DFT results

compound  space group  functional  formation enthalpy [eV per atom]
Sc2SeTe2  R-3m  LDA  -1.42